Task: estimate the r2SCAN result for ordered Mg₀.₇₅Zn₀.₂₅O [Cm, #8].
Answer: mean longitudinal optical phonon energy 82 meV

Task: estimate the r²SCAN+rVV10 result for CuPSe₄ [C2/c, #15] (remark: without LO-TO splitting).
Answer: highest phonon wavenumber at q = 0 (without LO–TO splitting) 472 1/cm

Q: What does HSE06+SOC give for holes in Rb2PdC2 [P-3m1]?
A: The thermopower S with 1e+18 carriers/cm³ at 600 K is 768 uV/K, the thermopower S with 1e+19 carriers/cm³ at 600 K is 570 uV/K, the thermopower S with 1e+20 carriers/cm³ at 600 K is 371 uV/K and the thermopower S with 1e+21 carriers/cm³ at 600 K is 173 uV/K.

Q: What does HSE06+SOC give for hole-type charge carriers in CaPtP [Pmc2₁, #26]?
A: The thermopower S with 1e+18 carriers/cm³ at 600 K is -18 uV/K, the thermopower S with 1e+19 carriers/cm³ at 600 K is -1 uV/K, the thermopower S with 1e+20 carriers/cm³ at 600 K is 85 uV/K and the thermopower S with 1e+21 carriers/cm³ at 600 K is 38 uV/K.

Task: estimate the r²SCAN+U result for O3-lithium chromite (at T = 300 K).
Answer: κ_L 15 W/mK, isotope-pure lattice thermal conductivity (LTC) 16 W/mK, κ_L at 100 nm grain size 12 W/mK, phonon thermal diffusivity D_ph 4.4 mm²/s, volumetric heat capacity at constant volume 3.48 MJ/(m³ K) and anharmonic linewidth/frequency (heat-capacity-weighted, %) 2.3

Task: estimate the PBEsol+SOC result for Ta₅Mo₄Mn [P4/mmm, #123].
Answer: resistivity at 300 K with current parallel to a 4.8 uOhm cm and c-axis resistivity at 300 K 7.5 uOhm cm

Q: What does r²SCAN+SOC give for CB electrons in ZnInAlO₄ [Cmcm, #63]?
A: The thermopower S with 1e+18 carriers/cm³ at 300 K is -332 uV/K, the thermopower S with 1e+19 carriers/cm³ at 300 K is -151 uV/K and the thermopower S with 1e+20 carriers/cm³ at 300 K is -41 uV/K.

Q: What does r2SCAN give for YBiCu2O2S2 [P4mm]?
A: The root-mean-square displacement of yttrium along the c axis at 298 K is 0.083 Å, the rms thermal displacement of Y atoms normal to the c axis at 298 K is 0.076 Å, the root-mean-square displacement of bismuth along the c axis at 298 K is 0.081 Å, the rms thermal displacement of Bi atoms normal to the c axis at 298 K is 0.081 Å, the root-mean-square displacement of copper along the c axis at 298 K is 0.142 Å and the rms thermal displacement of Cu atoms normal to the c axis at 298 K is 0.143 Å.

Q: What does r2SCAN give for ordered ZnSe₀.₂₅S₀.₇₅ [P4̄3m, #215]?
A: The hole Fröhlich mass is 0.73 mₑ and the m_e* (Fröhlich model) is 0.18 mₑ.

Task: estimate the r2SCAN result for SrMn₂P₂ [I4/mmm, #139] (at T = 600 K).
Answer: grain-interior phonon thermal conductivity parallel to a at 100 nm grain size 2.4 W/mK, κ_L along b in a single 100 nm grain 2.4 W/mK and lattice thermal conductivity along the c axis within a single 100 nm grain 1.1 W/mK

Q: What does r²SCAN+rVV10 give for ordered K₂CuSb₀.₅As₀.₅ [Amm2, #38]?
A: The F_vib including zero-point energy at 50 K is 20 meV atom⁻¹, the F_vib including zero-point energy at 100 K is 13 meV atom⁻¹, the F_vib including zero-point energy at 200 K is -15 meV atom⁻¹, the F_vib including zero-point energy at 298 K is -55 meV atom⁻¹, the F_vib including zero-point energy at 600 K is -221 meV atom⁻¹ and the F_vib including zero-point energy at 1000 K is -501 meV atom⁻¹.

Task: estimate the r²SCAN+SOC result for holes in ScH3 [Fm-3m] (remark: The undoped crystal's own electrons and holes change the coefficient by 10 μV/K or more up to 10²¹ per cm³ at 300 K, up to 10²¹ at 600 K and up to 10²¹ at 900 K, and the second set's often at heavier doping and lower temperature too. Those values, of which some even have their sign reversed, hang on the overlap, and on giving electrons and holes the same relaxation time. r2SCAN can close a real gap. HSE06 gives these bands no gap).
Answer: thermopower S with 1e+18 carriers/cm³ at 300 K -7 uV/K, thermopower S with 1e+19 carriers/cm³ at 300 K -7 uV/K, thermopower S with 1e+20 carriers/cm³ at 300 K -7 uV/K and thermopower S with 1e+21 carriers/cm³ at 300 K -2 uV/K

Task: estimate the r2SCAN result for SrHfTeO₆ [P3̄1c, #163] (at T = 300 K).
Answer: grain-interior phonon thermal conductivity parallel to a at 100 nm grain size 4.6 W/mK, κ_L along b in a single 100 nm grain 4.6 W/mK and lattice thermal conductivity along the c axis within a single 100 nm grain 2.2 W/mK

Task: estimate the r²SCAN+SOC result for CB electrons in magnesium tellurite (MgTeO₃) [Pnma, #62].
Answer: (PF/τ)_max (300 K) 19 ×10¹⁰ W/(m K² s), (PF/τ)_max (600 K) 38 ×10¹⁰ W/(m K² s) and (PF/τ)_max (900 K) 51 ×10¹⁰ W/(m K² s)

Task: estimate the PBEsol result for RhSe2 [Pnma].
Answer: median phonon energy weighted by contribution to the resistivity at 77 K 13 meV

Task: estimate the PBEsol+SOC result for Ca₂Pt₃CuSi₄ [P4̄m2, #115].
Answer: bulk resistivity at room temperature 31 uOhm cm

Task: estimate the r2SCAN result for Ba₂NbO(PO₄)₂F [P2₁, #4].
Answer: ω_LO,max 1176 1/cm

Task: estimate the r2SCAN result for K2Pb2Ge2O7 [P-3].
Answer: vibrational frequency with the highest IR intensity 721 1/cm, integrated IR intensity (strongest peak) 3729 km/mol, total IR intensity 7484 km/mol and ω_LO,max 902 1/cm

Task: estimate the PBEsol+SOC result for Nb₄GaSnC₂ [P6̄m2, #187].
Answer: phonon cutoff energy 81 meV

Task: estimate the r2SCAN result for Ca₃Lu₄O₉ [R3, #146].
Answer: formation energy per atom -3.5 eV atom⁻¹

Task: estimate the HSE06+SOC result for CB electrons in orthorhombic palladium diselenide [Pbca, #61].
Answer: thermopower S with 1e+18 carriers/cm³ at 900 K -130 uV/K, thermopower S with 1e+19 carriers/cm³ at 900 K -350 uV/K, thermopower S with 1e+20 carriers/cm³ at 900 K -250 uV/K and thermopower S with 1e+21 carriers/cm³ at 900 K -106 uV/K

Q: What does HSE06 give for Sr₄Zn₃F₁₄ [P6̄2m, #189]?
A: The high-frequency dielectric constant ε_∞ is 2.25, the optical refractive index is 1.50, the optical birefringence is 0.003, the reflectance R (hν < E_g) is 0.040 and the electronic dipole polarizability is 19.8 Å³ per formula unit.

Q: What does HSE06+SOC give for CB electrons in dibismuth tritelluride (Bi₂Te₃) [C2/m, #12]?
A: The thermopower S with 1e+18 carriers/cm³ at 900 K is -43 uV/K, the thermopower S with 1e+19 carriers/cm³ at 900 K is -67 uV/K, the thermopower S with 1e+20 carriers/cm³ at 900 K is -124 uV/K and the thermopower S with 1e+21 carriers/cm³ at 900 K is -43 uV/K.

Task: estimate the r2SCAN result for ilmenite-type lithium metaarsenate (at T = 300 K).
Answer: median MFP of heat-carrying phonons 56 nm, median speed of heat-carrying phonons 4.5 km/s and thermal-conductivity-weighted median phonon lifetime 11 ps

Task: estimate the r2SCAN result for Ba₄RhAgZn₂ [P6̄m2, #187].
Answer: unscreened plasma frequency 2.3 eV, root-mean-square Fermi velocity 0.38 ×10⁶ m/s, sum of the spin-up and spin-down DOS at the Fermi energy 0.56 per eV per atom, electron–phonon coupling constant λ 0.26, electron-phonon coupling parameter for transport 0.29 and energy below which phonons contribute 50% of the transport coupling constant λ_tr 7.5 meV

Task: estimate the r2SCAN result for Sm2O3 [Ia-3].
Answer: static dielectric constant κ 14
Experimentally, Sm2O3 (cubic, Ia-3) has a static permittivity of 10 (thin film).

Task: estimate the r2SCAN result for Cu2MgIn2S5 [Cm].
Answer: orientationally averaged clamped-ion permittivity 7.35

Q: What does r²SCAN+SOC give for CB electrons in melilite-type Sr₂ZnGe₂OS₆?
A: The (PF/τ)_max (300 K) is 3.9 ×10¹⁰ W/(m K² s), the (PF/τ)_max (600 K) is 11 ×10¹⁰ W/(m K² s) and the (PF/τ)_max (900 K) is 20 ×10¹⁰ W/(m K² s).

Q: What does r2SCAN give for ZnAl₁₀O₁₆ [R3m, #160] (at T = 300 K)?
A: The κ_L is 22 W/mK, the isotope-pure lattice thermal conductivity (LTC) is 23 W/mK, the κ_L at 100 nm grain size is 11 W/mK, the phonon thermal diffusivity D_ph is 7.6 mm²/s, the volumetric heat capacity at constant volume is 2.88 MJ/(m³ K) and the anharmonic linewidth/frequency (heat-capacity-weighted, %) is 0.78.

Task: estimate the r2SCAN result for AgRhF₆ [P2₁/c, #14] (remark: may be too low, without LO-TO splitting).
Answer: largest phonon frequency in the Brillouin zone 634 1/cm

Q: What does r²SCAN+U give for MnAlF5 [C2/c] (at 300 K)?
A: The phononic part of the thermal conductivity for heat flow along the crystallographic a axis is 3.2 W/mK, the lattice thermal conductivity κ_l in the b direction is 1.6 W/mK and the κ_L along c is 3.6 W/mK.

Task: estimate the r2SCAN result for Ba2Cu2AlF12 [P-1] (at 300 K).
Answer: median MFP of heat-carrying phonons 14 nm, median speed of heat-carrying phonons 2.3 km/s and thermal-conductivity-weighted median phonon lifetime 5.4 ps